compound & space group & method & electronic DOS in a window of about ±0.4 eV centered on the Fermi energy [states/eV per atom] \\
\hline
Al$_4$Ag$_3$Co & C222 & TASK & 0.341 \\